Simulation summary

r2SCAN+rVV10//rev-vdW-DF2 predicts that the sublimation Ti2(C7H17N2O)2(OiPr)6(s) → Ti2(C7H17N2O)2(OiPr)6(g) (C7H17N2O has SMILES CN(C)CC([O-])CN(C)C) (molecular crystal, C2/c, Z = 4 per primitive cell, hypothetical packing taken from the Zr analogue, ordered model of a disordered structure) (remark: the same calculation in rev-vdW-DF2 missed its lab check on differences between like compounds; the molecule's bonding changes as it leaves the crystal) has a sublimation energy at 0 K without ZPE of 167.3 kJ mol⁻¹ and an estimated sublimation enthalpy ΔH_sub at 298 K (static ΔE_sub − 2RT) of 162.4 kJ mol⁻¹.
PBE0-D4//rev-vdW-DF2 gives BNH3F3(s) (molecular crystal, space group 61 (Pbca), unit cell of 8 formula units) (remark: the same calculation in rev-vdW-DF2 missed its lab check on differences between like compounds; the molecule's bonding changes as it leaves the crystal) a sublimation energy at 0 K without ZPE of 117.8 kJ mol⁻¹, a molar enthalpy of sublimation at T = 298 K of 111.7 kJ mol⁻¹ and a static sublimation energy (D4 dispersion term only) of 30.2 kJ mol⁻¹.
r2SCAN+rVV10//rev-vdW-DF2 gives solid Re(C9H18N)O3 (C9H18N has SMILES CC1(C)CCCC(C)(C)[N-]1) (molecular crystal, space group Pnma, 4 formula units per primitive cell) (remark: the same calculation in rev-vdW-DF2 missed its lab check on differences between like compounds) a sublimation energy at 0 K without ZPE of 118.2 kJ mol⁻¹ and a molar enthalpy of sublimation at T = 298 K of 113.8 kJ mol⁻¹.
PBE0-D4//rev-vdW-DF2 gives solid Y(thd)3(bipy) (molecular solid in P-1, primitive cell of 2 formula units, assumed to pack like the corresponding dysprosium compound) (remark: the same calculation in rev-vdW-DF2 missed its lab check on differences between like compounds) a sublimation energy at 0 K without ZPE of 174.1 kJ mol⁻¹, a molar enthalpy of sublimation at T = 298 K of 169.8 kJ mol⁻¹ and a static sublimation energy (D4 dispersion term only) of 219.2 kJ mol⁻¹.
rev-vdW-DF2 predicts that the sublimation In2(C7H16NO2)2(Me)4(s) → In2(C7H16NO2)2(Me)4(g) (C7H16NO2 has SMILES COCCNCC(C)(C)[O-]) (molecular solid in P-1, primitive cell of 2 formula units, assumed to pack like the corresponding aluminum compound) (remark: this method missed its lab check on differences between like compounds; this functional's sublimation energies depend on the pseudopotentials) has a sublimation energy at 0 K without ZPE of 151.4 kJ mol⁻¹, an estimated sublimation enthalpy ΔH_sub at 298 K (static ΔE_sub − 2RT) of 146.4 kJ mol⁻¹, a ΔE (crystal → unrelaxed gas-phase molecules) of 158.5 kJ mol⁻¹ and a ΔE_relax (isolated molecule, crystal geometry → optimized geometry) of -7.1 kJ mol⁻¹.
PBE0-D4//rev-vdW-DF2 predicts that solid Os(C7H7O)(C5H5) (C7H7O has SMILES CC([O-])=C1C=CC=C1) (molecular crystal, space group P21/c, 4 formula units per primitive cell, hypothetical packing copied from the Ru analogue) (remark: the same calculation in rev-vdW-DF2 missed its lab check on differences between like compounds) has a sublimation energy at 0 K without ZPE of 106.5 kJ mol⁻¹, a molar enthalpy of sublimation at T = 298 K of 100.1 kJ mol⁻¹ and a static sublimation energy (D4 dispersion term only) of 100.4 kJ mol⁻¹.
r2SCAN-D4//rev-vdW-DF2 gives solid Fe(C7H6N)(C5H5) (C7H6N has SMILES N#CC[c-]1cccc1) (molecular crystal, space group P21/c, 4 formula units per primitive cell) (remark: the same calculation in rev-vdW-DF2 missed its lab check on differences between like compounds) a sublimation energy at 0 K without ZPE of 97.3 kJ mol⁻¹, a molar enthalpy of sublimation at T = 298 K of 91.7 kJ mol⁻¹ and a static sublimation energy (D4 dispersion term only) of 51.7 kJ mol⁻¹.
r2SCAN-D4//rev-vdW-DF2 gives the sublimation of 2 mol of solid CdI2 to 1 mol of gaseous Cd2I4 (layered crystal, P3m1, 13 formula units in the primitive cell) (remark: the same calculation in rev-vdW-DF2 missed its lab check on differences between like compounds) a sublimation energy at 0 K without ZPE of 196.6 kJ mol⁻¹ and an estimated sublimation enthalpy ΔH_sub at 298 K (static ΔE_sub − 2RT) of 191.7 kJ mol⁻¹.
rev-vdW-DF2 gives solid Lu(C11H24N3)(C5H5)2 (C11H24N3 has SMILES CC(C)[N-]C(=NC(C)(C)C)NC(C)C) (molecular crystal, space group Pbca, 8 formula units per primitive cell, hypothetical packing copied from the Yb analogue) (remark: this method missed its lab check on differences between like compounds; this functional's sublimation energies depend on the pseudopotentials) a sublimation energy at 0 K without ZPE of 139.3 kJ mol⁻¹, an estimated sublimation enthalpy ΔH_sub at 298 K (static ΔE_sub − 2RT) of 134.4 kJ mol⁻¹, a ΔE (crystal → unrelaxed gas-phase molecules) of 144.1 kJ mol⁻¹ and a ΔE_relax (isolated molecule, crystal geometry → optimized geometry) of -4.8 kJ mol⁻¹.
PBE0-D4//rev-vdW-DF2 gives solid Y(C11H24N3)(C5H5)2 (C11H24N3 has SMILES CC(C)[N-]C(=NC(C)(C)C)NC(C)C) (molecular crystal, space group Pbca, 8 formula units per primitive cell, hypothetical packing copied from the Er analogue) (remark: the same calculation in rev-vdW-DF2 missed its lab check on differences between like compounds) a sublimation energy at 0 K without ZPE of 114.7 kJ mol⁻¹, an estimated sublimation enthalpy ΔH_sub at 298 K (static ΔE_sub − 2RT) of 109.7 kJ mol⁻¹ and a static sublimation energy (D4 dispersion term only) of 125.3 kJ mol⁻¹.
r2SCAN-D4//rev-vdW-DF2 gives solid Mo(C5H8N2)(CO)5 (C5H8N2 has SMILES Cn1[c-][n+](C)cc1) (molecular crystal, space group Cc, 4 formula units per primitive cell, hypothetical packing copied from the Cr analogue) (remark: the same calculation in rev-vdW-DF2 missed its lab check on differences between like compounds) a sublimation energy at 0 K without ZPE of 106.9 kJ mol⁻¹, a molar enthalpy of sublimation at T = 298 K of 101.4 kJ mol⁻¹ and a static sublimation energy (D4 dispersion term only) of 59.6 kJ mol⁻¹.
rev-vdW-DF2 gives solid Cr(thd)2(bipy) (molecular crystal, space group Pbcn, 4 formula units per primitive cell) (remark: this method missed its lab check on differences between like compounds; this functional's sublimation energies depend on the pseudopotentials) a sublimation energy at 0 K without ZPE of 167.2 kJ mol⁻¹, an estimated sublimation enthalpy ΔH_sub at 298 K (static ΔE_sub − 2RT) of 162.3 kJ mol⁻¹, a ΔE (crystal → unrelaxed gas-phase molecules) of 177.8 kJ mol⁻¹ and a ΔE_relax (isolated molecule, crystal geometry → optimized geometry) of -10.6 kJ mol⁻¹.